Computed values

1. diffusion of the Si self-interstitial along the coincidence interface of Si-terminated NiSi2(111) with Ta-terminated WC-type TaN(0001), matched at 7:12 surface cells, rotated by 10.9°, TaN strained by -1% and -1%: r²SCAN (remark: this method missed its lab check; an idealized interface; a path might leave an antisite behind; the defect's lowest form includes an antisite, and might come apart) migration barrier along the easiest direction, referenced to bulk 0.76 eV, migration barrier in the easiest direction minus the bulk's, plus the segregation energy -2.65 eV
2. Pca2₁ HfO2 with Mg on 3.12% and Nb on 6.25% of the cation sites, stress-free, one quasi-random Hf29Nb2MgO64 cell, lowest unconstrained path found for polarization reversal in 32 formula units: r2SCAN+rVV10 (remark: not checked against measurements) ΔEsw (switching barrier) 55.0 meV per formula unit
3. Si self-diffusion along the Σ3 (111)[1-10] symmetric tilt grain boundary in diamond-cubic Si, charge 0: DD-PBE0 (remark: not checked against measurements; its electronic state is unsure) Evf of Si 3.83 eV, Si self-interstitial formation energy 3.40 eV
4. dissociation step O2(a) → 2 O(a) over Rh(211) with an adlayer of 2.8 CH2CHCH2 per nm², 1.07 nm² cell: harmonic transition-state theory on r2SCAN+rVV10//rev-vdW-DF2 (remark: the same calculation in rev-vdW-DF2 missed its lab check on clean surfaces' barriers; any barrier to entering the layer is left out; the slab's lower magnetic state isn't used) common logarithm of the reaction probability per surface collision from the gas phase at 300 °C, layer blocking not included 0.0
5. zinc-blende GaP, germanium hopping between interstitial positions, path: the lowest for long-range travel, charge 0: r²SCAN (remark: a rival form or path lies close; not checked against measurements) volume of migration, defined as +∂Em/∂p 0.4 Å³, lowest slope of migration energy vs. tensile biaxial strain in the (001) plane among hop orientations -36 meV/%, highest slope of migration energy vs. tensile biaxial strain in the (001) plane among hop orientations 62 meV/%, minimum strain derivative of the migration barrier over orientations, uniaxial stress along [110] (tensile strain positive) -91 meV/%, (∂Em/∂ε)_max over orientations, uniaxial stress along [110], tension positive 55 meV/%
6. H transfer from adsorbed SiH3N(CH3)2 to the surface, leaving adsorbed SiH2N(CH3)2, on Si-terminated C54-TiSi2(111) already bearing 3.7 N(CH3)2 per square nanometer, 1.36 nm² cell: RPBE//rev-vdW-DF2 (remark: the layer rearranges into a higher form than its reference, and a lower one may exist; any barrier to entering the layer is left out) ETS − E(gas-phase reactant) 1.58 eV
7. interstitial B at the Σ5 (310)[001] symmetric tilt grain boundary in fcc Cu, one B atom per 0.20 nm² of boundary, pulled along its normal at 0 K with the lateral lattice held, 40-site bicrystal 3.6 Å across at its narrowest with boundaries 12 Å apart: GGA-PBEsol (remark: not checked against measurements; too small to tell from the scatter between runs) relative change in theoretical tensile strength from the clean GB 8.6 %
8. attack of the HO2⁻ anion on the Si-N bond of the silicon nitride model cluster Si(NHSiH3)3-NH2 in aqueous solution, cleaving it with the O-O bond of the anion preserved, 3 further explicit waters, etchant at 1 mol/L, associative path: PBE0-D3(BJ)/SMD//B3LYP-D4 (remark: this method missed its lab check; the change with temperature is unreliable; ωB97M-V's Si-N barriers are far below those from measured etch rates) log10 of the per-bond transition state theory rate in s⁻¹ at 80 °C in 1 M etchant 5.1
9. loss of H⁺ from [Ce(NO3)(H2O)7]²⁺ to form [Ce(NO3)(OH)(H2O)6]⁺ in aqueous solution, ligand, in any protonation state: nitrate: LC-ωPBE-D3(BJ)/SMD//B3LYP-D4 with no outer waters and a literature proton hydration energy (remark: the same calculation in ωB97M-V/SMD missed its lab check; the method's mean absolute error on like measurements is 4.1 log units) negative base-10 logarithm of the acid dissociation constant at 25 °C 8.9
10. amorphous Ga-Zn mixed oxide with a molar Ga-to-Zn ratio of 2:1, Zn atom (bonded to 4 O; 3.78 Å from the defect) at interstitial H (charge +1; as a hydroxyl; nearest metals Ga at 2.3 Å, Ga at 2.4 Å, Ga at 2.6 Å, Ga at 3.3 Å and Ga at 3.3 Å): r²SCAN (remark: not checked against measurements; a learned potential made the glass; without the cell's charged background, about 0.2 eV higher per unit of positive charge; with the core hole its sign may differ) initial-state chemical shift of the Zn 1s binding energy from its mean in the defect-free film -0.18 eV, initial-state Zn 1s core-level binding energy shift relative to the same atom in the defect-free structure 0.15 eV
11. free-standing (111) slab of polar orthorhombic (Pca21) HfO2 with 6 cation layers, polar axis c, with 1 × (OH⁻ added on the positive face and H⁺ added on the negative face), doped with 2 Al for Hf and 1 O vacancy per 45 Å² cell, dopants in the middle layers: r2SCAN+rVV10 (remark: not checked against measurements; the doped film is only metastable; sensitive to the arrangement of H; the k-mesh can miss a band edge) ionization energy (IE) of the surface toward which the polarization points 6.51 eV, IP (P⁻ surface) 5.81 eV, electron affinity of the positive polar surface 2.16 eV, Eea (negatively polarised face) 1.46 eV, calculated E_gap (counting any surface states) 4.35 eV
12. homogeneous gas reaction in which PtF6 and AlI3 swap ligands to yield PtF5I and AlFI2: ωB97X-D3(BJ) bond length r(Pt–F) (reactant 1, reacting bond) 1.82 Å, Mayer bond index for the Pt-F bond that reacts in the first reactant 0.93, q_Hirshfeld(Pt) in the first reactant 1.05 e, internuclear distance of the reacting Al–I bond in the second reactant 2.43 Å, Mayer bond order (MBO) of the reactive Al–I bond in the second reactant 1.29, Hirshfeld charge on Al in the second reactant 0.35 e
13. InSb (F-43m) with Ge on 6.25% of the Sb sites (9.0×10²⁰ cm⁻³), periodic array of neutral dopants, at the undoped r2SCAN+rVV10 lattice, no spin-orbit coupling: r²SCAN (remark: not checked against measurements) doping-induced valence band edge shift (aligned at the host cores) 0.096 eV, Bloch character retained by the valence band edge 99 %, percentage contribution of germanium to the valence band maximum (VBM) 4.6 %, ΔE_CBM (doped minus undoped, host cores aligned) 0.036 eV, retained spectral weight at the conduction band minimum (CBM) 100 %, fraction of the conduction band edge state on germanium 3.0 %
14. clean GaN(10-10), surface Ga atom (bonded to 3 N, and to Cl of the adsorbate; 0.2 Å below the adsorbate-free surface's top heavy atom; one of 2 alike) beside reacted SiCl4 (split into Cl3Si (on Ga and N) and Cl (on Ga)), coverage 1.01 per nm²: PBEsol ΔSCF on r2SCAN+rVV10 geometries (remark: its lab check passed, but had no case like this; other products may be lower) Ga 2p3/2 relative binding energy (substrate line set to zero) 0.40 eV
15. surface reaction CH3CH2I_ads → C2H5_ads + I_ads on Ir(111) with 2.9 × 10¹⁴ cm⁻² of preadsorbed PF3, 1.03 nm² cell: r2SCAN+rVV10//rev-vdW-DF2 (remark: not checked against measurements) energy of reaction with all species adsorbed separately -1.39 eV
16. Si0.5Ge0.5 grown pseudomorphically on Si(001), Ge atom (bonded to 3 Si at 2.40 to 2.49 Å; 2.1 Å from the defect's centre; 7.8 Å into the Si0.5Ge0.5 from the other interface) at a Si vacancy (charge -1; spin moment 1 μB; 7.7 Å into the Si0.5Ge0.5 from the interface) in a stack: r2SCAN ΔSCF on HSE06 geometries (remark: atoms' shifts narrowly missed their lab check; one small model of the interface; the mean of any spin-split line) Ge 2p CLS vs. the mean BE in the defect-free Si0.5Ge0.5 interior -0.86 eV
17. monoclinic ZrO2, chlorine–fluorine complex (Cl(O)–F(O)), charge -1, spin 1/2, on the O site with 3 Zr at a mean 2.09 Å and the O site with 3 Zr at a mean 2.09 Å, about C1 symmetry, nucleus: Zr with 7 O at 2.06 to 2.26 Å, 3.19 Å from the atom with the most spin: PBEsol on HSE06 geometries (remark: hardly checked against measurements for such a metal; this charge is never the stable one; much of the isotropic part may be the PAW potential's error; the isotropic part is numerically unsure by about 3 MHz; the orbital term is left out, and may be large; the isotropic part lacks core polarization) isotropic component of the ⁹¹Zr hyperfine tensor 18.2 MHz
18. InGaZnO4 (space group R3m) doped with 3.1×10²¹ cm⁻³ Sb on 25% of the Zn sites, crystal with Ga and Zn in separate layers, periodic array of neutral dopants, at the undoped r2SCAN lattice, site symmetry 1, no spin-orbit coupling: HSE06 on r2SCAN geometries (remark: not checked against measurements) calculated host Eg without dopants 2.996 eV
19. clean W(110), surface W atom (bonded to 10 W, and to N of the adsorbate; 0.1 Å above the adsorbate-free surface's top heavy atom; one of 3 alike) beside intact adsorbed benzotriazole, coverage 0.88 per nm²: r2SCAN+rVV10 smallest bonded W–W distance 2.67 Å, largest bonded W–W distance 3.18 Å, d(W–N_ads) 2.20 Å
20. the reaction Cu(acac)2* → Cu(acac)* + acac* on Al/Cu-terminated η2-CuAl(001) (axes b < c < a), acac: acetylacetonate: optB88-vdW//rev-vdW-DF2 (remark: the same calculation in rev-vdW-DF2 missed its lab check; it probably has a faster way to split) activation energy (Ea) relative to the adsorbed reactant state 0.28 eV, ETS − E(gas-phase reactant) -4.42 eV
21. the gas-phase protolysis Hf(NH2)F3 + NH3 → Hf(NH2)2F2 + HF: ωB97X-D3(BJ) bond length r(Hf–F) (reactant 1, reacting bond) 1.92 Å, Mayer bond index for the Hf-F bond that reacts in the first reactant 0.96, q_Hirshfeld(Hf) in the first reactant 0.98 e, internuclear distance of the reacting H–N bond in the second reactant 1.01 Å, Mayer bond order (MBO) of the reactive H–N bond in the second reactant 1.00
22. gaseous GeBrI2, name: bromodiiodogermyl radical: G0W0@ωB97X-D3(BJ)//ωB97X-D3(BJ) (remark: not checked against measurements) negative of the energy of occupied level 1 relative to vacuum, counted from the highest, degenerate levels grouped 8.7 eV, negative of the energy of occupied level 2 relative to vacuum, counted from the highest, degenerate levels grouped 9.9 eV, negative of the energy of occupied level 3 relative to vacuum, counted from the highest, degenerate levels grouped 10.2 eV, negative of the energy of occupied level 4 relative to vacuum, counted from the highest, degenerate levels grouped 10.5 eV, negative of the energy of occupied level 5 relative to vacuum, counted from the highest, degenerate levels grouped 10.7 eV, negative of the energy of occupied level 6 relative to vacuum, counted from the highest, degenerate levels grouped 10.8 eV
23. 0.781 at.% O-substituted Si (Fd-3m, impurity density 3.9×10²⁰ cm⁻³), periodic array of neutral dopants, at the undoped r2SCAN lattice, site symmetry mm2, no spin-orbit coupling: r²SCAN (remark: not checked against measurements) shift of the lowest VBM sublevel (doped − undoped) -0.067 eV, spectral weight (SW) of the lowest of the levels split from the top of the valence band 58 %, energy shift upon doping of the second-lowest component of the split valence band maximum 0.013 eV, spectral weight of the second-lowest sublevel of the split valence band edge 32 %
24. BN (F-43m), C on B's site next to Si on B's site, charge +1, spin 1/2, about Cs symmetry, nucleus: Si with 4 N at 1.63 to 1.69 Å, part of the defect, 2.84 Å from the atom with the most spin: PBEsol on HSE06 geometries (remark: this charge is never the stable one) integrated spin magnetization in the atom's Voronoi volume 0.009 electrons
25. isolated H2 molecule on free-standing monolayer 1H-MoTe2 with one missing Te atom in the upper face: RPBE-D3(0) on r2SCAN+rVV10 geometries (remark: r2SCAN+rVV10 missed its lab check on the few such cases measured; one such state, which may not be the lowest) E(dissociated, chemisorbed) − E(free gas + sheet) -0.75 eV
26. HfN (100) surface, bare before adsorption, with 19.6 × 10¹⁴ F atoms/cm² adsorbed, removal of one surface atom as HfF(g), 0.81 nm² cell: RPBE//r2SCAN+rVV10 (remark: not checked against measurements; a rebuilt layer, which a real surface needn't reach; an upper bound; the slab may be too thin) lowest removal energy found among the sites, with any ligands supplied by the surface 6.19 eV
27. amorphous Ga-Zn oxide (Ga:Zn = 5:1), O atom (bonded to 1 Ga and 2 Zn; 3.47 Å from the defect) at interstitial H (charge -1; as a hydroxyl; nearest metals Ga at 2.5 Å, Ga at 2.8 Å, Ga at 2.8 Å, Ga at 2.8 Å and Zn at 3.2 Å): HSE06 on r2SCAN geometries (remark: such values missed their lab check; a learned potential made the glass; metals trap two of the electrons) C_Q (e²qQ/h) of ¹⁷O 4.85 MHz
28. fluorinated monoclinic ZrO2(-111) surface at a F coverage of 18.0 nm⁻², reaction Zr* + 4 F* + Hacnac(g) → Zr vacancy + ZrF3(acnac)(g) + HF(g) (acnac = 4-iminopent-2-en-2-olate) at a top Zr atom (originally bonded to 6 F; already out on the surface, 6.4 Å from its lattice site), in a rebuilt form of the surface, 1.33 nm² cell: HSE06-D3(BJ)//r2SCAN+rVV10 (remark: r2SCAN+rVV10 missed its lab check on which materials etch; the surface has many rebuilt forms, and lower ones may exist; the surface is metastable, as it has a lower form) overall reaction energy per atom removed 2.29 eV
29. Si3N4 on the polar faces of Al0.25Ga0.75N, N atom (bonded to 2 Si at 1.60 to 1.64 Å with an angle of 131°; 1.8 Å from the defect's centre; 3.7 Å into the amorphous Si3N4 from the interface at the N face (000-1) of Al0.25Ga0.75N) at an N vacancy (charge -1; 2.3 Å into the amorphous Si3N4 from the interface at the N face (000-1) of Al0.25Ga0.75N) in a stack: PBEsol ΔSCF on HSE06 geometries (remark: atoms' shifts narrowly missed their lab check; one small model of the interface; includes a wider rearrangement of the stack; a bond of the stack has broken; a lower structure may be missing) N 1s binding energy shift with respect to the same atom without the defect -1.29 eV, initial-state part of the defect-induced N 1s BE shift (same atom, with vs. without the defect) -1.30 eV, final-state (screening) contribution to the N 1s binding energy shift relative to the same atom in the defect-free structure 0.01 eV
30. CH2OH adsorbed on a (321) molybdenum surface already carrying 1.8 acetylacetonate groups per square nanometer, 1.67 nm² cell, acac: acetylacetonate: rev-vdW-DF2 (remark: the layer has a lower arrangement that the search missed) closest C(ads)–Mo(surf) contact 2.34 Å, closest O(ads)–Mo(surf) contact 2.21 Å, r_max(C–H), adsorbate-internal bonds 1.11 Å, intra-adsorbate C–O bond length 1.47 Å, intra-adsorbate O–H bond length 1.00 Å
31. HfSiO4 (I4_1/amd), iridium on the hafnium site (Ir(Hf)): r²SCAN (remark: this charge state isn't settled) r_min(Ir–O), charge state q = -5 2.08 Å, Ir dopant offset from the lattice site at q = -5 0.76 Å
32. Ti on Mo's site in free-standing monolayer MoSSe (Janus 2H): dielectric-dependent range-separated hybrid r2SCAN (remark: such values missed their lab check) (2−/1−) level relative to the valence band maximum 2.05 eV, (2−/1−) level's depth below the conduction band minimum 0.55 eV, absolute (-1/-2) transition level (vacuum level = 0) -4.29 eV